TPSS gives Ta₇Fe₆ (No. 166) (ferromagnetic order) a density of states within about 0.4 eV of the Fermi level of 0.994 states/eV per atom, a spin polarisation near the Fermi level of -8.07 % and a largest spin moment on one atom of 1.432 μB.

DFT (LDA) gives Ge₂C (No. 156) a density of states within about 0.4 eV of the Fermi level of 0.155 states/eV per atom.

r2SCAN+rVV10 gives Ti3SiSe8 (C2/m) a density of states within about 0.4 eV of the Fermi level of 0.281 states/eV per atom.

DFT-PBEsol predicts that Ta5Ge3 (I4/mcm) (+1% uniaxial strain along [110]) has a density of states within about 0.4 eV of the Fermi level of 0.385 states/eV per atom.